formula & space group & functional & result \\
\hline
Fe2Pt & P63/mmc & r2SCAN meta-GGA & Fe 3d orbital occupancy per atom 6.7; iron 3d band centre (filled states only, Fermi level at zero) -2.63 eV; Pt 5d orbital occupancy per atom 9.0; platinum 5d band centre (filled states only, Fermi level at zero) -3.45 eV \\
SnSrBaO4 & Cmcm & r2SCAN meta-GGA & Ba 5p orbital occupancy per atom 5.9; occupied Ba 5p band center relative to the valence band maximum -10.25 eV; Sn 5s orbital occupancy per atom 0.6; occupied Sn 5s band center relative to the valence band maximum -6.22 eV; Sn 5p orbital occupancy per atom 0.9; occupied Sn 5p band center relative to the valence band maximum -3.51 eV \\
PaRb2Cl7 & C2/c & r2SCAN+rVV10 & Rb 4p orbital occupancy per atom 6.0; occupied Rb 4p band center relative to the valence band maximum -8.79 eV; Pa 6d orbital occupancy per atom 2.5; Pa 5f orbital occupancy per atom 1.5; occupied Pa 5f band center relative to the valence band maximum -1.49 eV; Cl 3p orbital occupancy per atom 5.4 \\
Rh4ScLa2Sb3 & P-4m2 & r2SCAN meta-GGA & Rh 4d orbital occupancy per atom 8.5; rhodium 4d band centre (filled states only, Fermi level at zero) -2.62 eV; Sb 5s orbital occupancy per atom 1.5; antimony 5s band centre (filled states only, Fermi level at zero) -10.27 eV; Sb 5p orbital occupancy per atom 3.4; antimony 5p band centre (filled states only, Fermi level at zero) -3.78 eV \\
Mn2CrGeSe6 & R3 & r2SCAN meta-GGA & Ge 4p orbital occupancy per atom 2.1; Se 4p orbital occupancy per atom 4.6; selenium 4p band centre (filled states only, Fermi level at zero) -3.19 eV \\
C17H13BF2N2O & P-1 & r2SCAN+rVV10 & O 2p orbital occupancy per atom 4.5; occupied O 2p band center relative to the valence band maximum -5.12 eV; N 2p orbital occupancy per atom 3.5; occupied N 2p band center relative to the valence band maximum -4.98 eV; F 2p orbital occupancy per atom 5.5; occupied F 2p band center relative to the valence band maximum -5.02 eV \\
Ga3ZnZr4 & Pmm2 & r2SCAN meta-GGA & Ga 4p orbital occupancy per atom 2.5; gallium 4p band centre (filled states only, Fermi level at zero) -2.21 eV \\
CuPd3Y2Si4 & P-4m2 & r2SCAN meta-GGA & Y 4d orbital occupancy per atom 2.1; yttrium 4d band centre (filled states only, Fermi level at zero) -2.61 eV; Pd 4d orbital occupancy per atom 9.2; palladium 4d band centre (filled states only, Fermi level at zero) -4.45 eV; Cu 3d orbital occupancy per atom 9.7; copper 3d band centre (filled states only, Fermi level at zero) -3.49 eV \\
Bi3Ga3Y10 & P-62m & r2SCAN meta-GGA & Y 4d orbital occupancy per atom 2.0; yttrium 4d band centre (filled states only, Fermi level at zero) -1.64 eV; Ga 4s orbital occupancy per atom 1.2; gallium 4s band centre (filled states only, Fermi level at zero) -6.00 eV; Ga 4p orbital occupancy per atom 2.6; gallium 4p band centre (filled states only, Fermi level at zero) -1.36 eV \\
Mo4Co5Na2O16Cl4 & P-1 & r2SCAN+U & Cl 3p orbital occupancy per atom 5.7; occupied Cl 3p band center relative to the valence band maximum -1.77 eV \\
Mn2RhGe & F-43m & r2SCAN meta-GGA & Mn 3d orbital occupancy per atom 5.6; manganese 3d band centre (filled states only, Fermi level at zero) -3.33 eV; Rh 4d orbital occupancy per atom 8.5; rhodium 4d band centre (filled states only, Fermi level at zero) -2.99 eV; Ge 4s orbital occupancy per atom 1.5; germanium 4s band centre (filled states only, Fermi level at zero) -9.89 eV \\
Sr3PdSn3Bi2 & P-62m & r2SCAN+rVV10 & Pd 4d orbital occupancy per atom 9.4; palladium 4d band centre (filled states only, Fermi level at zero) -3.17 eV; Sn 5s orbital occupancy per atom 1.6; tin 5s band centre (filled states only, Fermi level at zero) -7.04 eV; Sn 5p orbital occupancy per atom 2.9; tin 5p band centre (filled states only, Fermi level at zero) -2.62 eV \\
ZnSrOS & P63mc & r2SCAN meta-GGA & Zn 3d orbital occupancy per atom 10; occupied Zn 3d band center relative to the valence band maximum -5.42 eV; O 2p orbital occupancy per atom 5.4; occupied O 2p band center relative to the valence band maximum -1.23 eV; S 3p orbital occupancy per atom 5.3; occupied S 3p band center relative to the valence band maximum -1.92 eV \\
Hf2Ta2AlC3 & P63/mmc & r2SCAN meta-GGA & Hf 5d orbital occupancy per atom 2.8; Ta 5d orbital occupancy per atom 3.9; tantalum 5d band centre (filled states only, Fermi level at zero) -3.16 eV; Al 3p orbital occupancy per atom 2.2; aluminum 3p band centre (filled states only, Fermi level at zero) -3.06 eV; C 2p orbital occupancy per atom 3.3 \\
BiZr2Sc2As & I4mm & r2SCAN meta-GGA & Bi 6p orbital occupancy per atom 3.8; bismuth 6p band centre (filled states only, Fermi level at zero) -3.41 eV; As 4s orbital occupancy per atom 1.6; arsenic 4s band centre (filled states only, Fermi level at zero) -11.56 eV; As 4p orbital occupancy per atom 4.0; arsenic 4p band centre (filled states only, Fermi level at zero) -3.68 eV \\
K2NiF4-type MgRb2F4 & - & r2SCAN meta-GGA & Rb 4p orbital occupancy per atom 6.0; occupied Rb 4p band center relative to the valence band maximum -6.91 eV; F 2p orbital occupancy per atom 5.8; occupied F 2p band center relative to the valence band maximum -0.87 eV \\
Ba8As3PI4 & R-3m & r2SCAN+rVV10 & Ba 5p orbital occupancy per atom 6.0; occupied Ba 5p band center relative to the valence band maximum -12.85 eV; As 4s orbital occupancy per atom 1.8; occupied As 4s band center relative to the valence band maximum -8.26 eV; As 4p orbital occupancy per atom 5.0; occupied As 4p band center relative to the valence band maximum -0.31 eV \\
TaLu3O7 & Pnma & r2SCAN meta-GGA & Lu 5d orbital occupancy per atom 1.1; occupied Lu 5d band center relative to the valence band maximum -2.76 eV; Lu 4f orbital occupancy per atom 14; occupied Lu 4f band center relative to the valence band maximum -2.00 eV; Ta 5d orbital occupancy per atom 2.3; occupied Ta 5d band center relative to the valence band maximum -4.40 eV \\
Al3PtMg3Ge2 & P-62m & r2SCAN meta-GGA & Ge 4p orbital occupancy per atom 3.7; germanium 4p band centre (filled states only, Fermi level at zero) -2.93 eV \\
LaMgIn & P-62m & r2SCAN meta-GGA & In 5p orbital occupancy per atom 2.9; indium 5p band centre (filled states only, Fermi level at zero) -1.56 eV \\
PdSmSb2 & P4/nmm & r2SCAN meta-GGA & Sb 5p orbital occupancy per atom 3.4; antimony 5p band centre (filled states only, Fermi level at zero) -3.04 eV \\
C8H8N8S2Zn & P-1 & r2SCAN+rVV10 & Zn 3d orbital occupancy per atom 9.9; occupied Zn 3d band center relative to the valence band maximum -5.38 eV; C 2p orbital occupancy per atom 2.5; occupied C 2p band center relative to the valence band maximum -5.58 eV; N 2p orbital occupancy per atom 3.5; occupied N 2p band center relative to the valence band maximum -4.81 eV \\
Ba6Ge2I3Cl & C2/m & r2SCAN+rVV10 & Ba 5p orbital occupancy per atom 6.0; barium 5p band centre (filled states only, Fermi level at zero) -14.14 eV; Ge 4s orbital occupancy per atom 1.7; germanium 4s band centre (filled states only, Fermi level at zero) -6.75 eV; Ge 4p orbital occupancy per atom 4.5; germanium 4p band centre (filled states only, Fermi level at zero) -0.51 eV \\
CeLaSi3 & Cmcm & r2SCAN meta-GGA & La 5d orbital occupancy per atom 2.3; lanthanum 5d band centre (filled states only, Fermi level at zero) -2.47 eV; La 4f orbital occupancy per atom 0.2; lanthanum 4f band centre (filled states only, Fermi level at zero) -1.50 eV; Ce 5d orbital occupancy per atom 2.4; cerium 5d band centre (filled states only, Fermi level at zero) -1.98 eV \\
NiKRbH6 & P3m1 & r2SCAN+rVV10 & Rb 4p orbital occupancy per atom 6.0; occupied Rb 4p band center relative to the valence band maximum -9.43 eV; K 3p orbital occupancy per atom 6.0; occupied K 3p band center relative to the valence band maximum -12.28 eV; Ni 3d orbital occupancy per atom 8.7; occupied Ni 3d band center relative to the valence band maximum -0.92 eV \\
AcCeRb2Te4 & P2/m & r2SCAN+rVV10 & Rb 4p orbital occupancy per atom 6.0; occupied Rb 4p band center relative to the valence band maximum -11.41 eV; Ce 5d orbital occupancy per atom 1.7; Ce 4f orbital occupancy per atom 1.2; occupied Ce 4f band center relative to the valence band maximum -0.14 eV; Ac 6d orbital occupancy per atom 1.8 \\
KNH2SO3 & Pbcm & r2SCAN meta-GGA & S 3p orbital occupancy per atom 1.3; occupied S 3p band center relative to the valence band maximum -6.08 eV; O 2p orbital occupancy per atom 4.9; occupied O 2p band center relative to the valence band maximum -2.54 eV \\
CrLi4SbPo2O12 & P1 & r2SCAN meta-GGA & Po 6p orbital occupancy per atom 1.6; occupied Po 6p band center relative to the valence band maximum -4.80 eV; O 2p orbital occupancy per atom 4.9; occupied O 2p band center relative to the valence band maximum -2.83 eV \\
AcCdBiO & P4/nmm & r2SCAN+rVV10 & Bi 6s orbital occupancy per atom 1.7; occupied Bi 6s band center relative to the valence band maximum -11.15 eV; Bi 6p orbital occupancy per atom 4.1; occupied Bi 6p band center relative to the valence band maximum -2.43 eV; O 2p orbital occupancy per atom 4.6; occupied O 2p band center relative to the valence band maximum -4.16 eV \\
Pa9O2N14 & P-3 & r2SCAN meta-GGA & Pa 6d orbital occupancy per atom 1.9; protactinium 6d band centre (filled states only, Fermi level at zero) -3.06 eV; Pa 5f orbital occupancy per atom 1.6; protactinium 5f band centre (filled states only, Fermi level at zero) -1.38 eV; O 2p orbital occupancy per atom 4.5; oxygen 2p band centre (filled states only, Fermi level at zero) -4.32 eV \\
In3Zn2Sr & C2/m & r2SCAN meta-GGA & Zn 3d orbital occupancy per atom 10; zinc 3d band centre (filled states only, Fermi level at zero) -7.62 eV; In 5s orbital occupancy per atom 1.4; indium 5s band centre (filled states only, Fermi level at zero) -5.39 eV; In 5p orbital occupancy per atom 2.5; indium 5p band centre (filled states only, Fermi level at zero) -2.89 eV \\
AlZn2CuTe4 & I-42m & r2SCAN+rVV10 & Cu 3d orbital occupancy per atom 9.9; occupied Cu 3d band center relative to the valence band maximum -1.89 eV; Zn 3d orbital occupancy per atom 10; occupied Zn 3d band center relative to the valence band maximum -7.27 eV; Al 3p orbital occupancy per atom 1.8; Te 5s orbital occupancy per atom 1.8 \\